{"compound": "bare NiSi(010), in the setting Pnma, whose b is the shortest axis", "system": "bis(ethylcyclopentadienyl)ruthenium adsorbed, 1.13 nm² cell", "method": "transition-state theory on r²SCAN+rVV10", "remark": "not checked against measurements; crowded by its periodic images; the adsorbed molecule has a nearly broken bond; the slab has a lower form", "Arrhenius E_des for intact molecular desorption at 250 °C [eV]": 2.28, "log10 of the pre-exponential factor for molecular desorption in s⁻¹ at 250 °C": 18.6, "log10 of the molecular desorption rate constant in s⁻¹ at 150 °C": -8.6, "log10 of the molecular desorption rate constant in s⁻¹ at 250 °C": -3.4, "log10 of the molecular desorption rate constant in s⁻¹ at 350 °C": 0.1, "log10 of the molecular desorption rate constant in s⁻¹ at 450 °C": 2.6}
{"compound": "clean Mo(110)", "system": "MoF6 adsorbed on a full inhibitor layer of bis(dimethylamino)dimethylsilane (bound by SiMe2(NMe2)2 → SiC6H17N2* + ½ H2; 2.0 per nm²), less one molecule per cell,, lateral cell area: 1.54 nm²", "method": "transition-state theory on rev-vdW-DF2//r²SCAN+rVV10", "remark": "not checked against measurements; with estimated vibrations", "Arrhenius E_des for intact molecular desorption at 400 °C [eV]": 4.17, "log10 of the molecular desorption rate constant in s⁻¹ at 250 °C": -23.9, "log10 of the molecular desorption rate constant in s⁻¹ at 400 °C": -15.0, "log10 of the molecular desorption rate constant in s⁻¹ at 550 °C": -9.3}
{"compound": "amorphous TiO2 with 4.1 OH per 100 Å² of surface", "system": "TiCl4 adsorbed on a full inhibitor layer of (dimethylamino)trimethylsilane (bound by SiMe3(NMe2) + H* → SiC3H9* + C2H7N; 3.4 per nm²), less one molecule per cell,, lateral cell area: 1.46 nm²", "method": "transition-state theory on HSE06-D3(BJ)//r²SCAN+rVV10", "remark": "not checked against measurements; it binds more strongly between the inhibitors; one patch of a glass that a learned potential made; rates may be too high at low temperature; with estimated vibrations", "Arrhenius E_des for intact molecular desorption at 250 °C [eV]": 1.24, "log10 of the molecular desorption rate constant in s⁻¹ at 150 °C": 3.3, "log10 of the molecular desorption rate constant in s⁻¹ at 250 °C": 6.1, "log10 of the molecular desorption rate constant in s⁻¹ at 350 °C": 8.0}
{"compound": "Ru(0001) surface covered by a quarter monolayer of oxygen on hcp sites in a (2×2) pattern", "system": "bis(ethylcyclopentadienyl)ruthenium adsorbed on a full inhibitor layer of (dimethylamino)trimethylsilane (bound by SiMe3(NMe2) → SiC3H9* + C2H6N*; 1.1 per nm²), lateral cell area: 1.76 nm²", "method": "transition-state theory on r²SCAN+rVV10", "remark": "not checked against measurements; with estimated vibrations", "Arrhenius E_des for intact molecular desorption at 250 °C [eV]": 0.89, "log10 of the pre-exponential factor for molecular desorption in s⁻¹ at 250 °C": 18.2, "log10 of the molecular desorption rate constant in s⁻¹ at 150 °C": 7.7, "log10 of the molecular desorption rate constant in s⁻¹ at 250 °C": 9.7, "log10 of the molecular desorption rate constant in s⁻¹ at 350 °C": 11.1}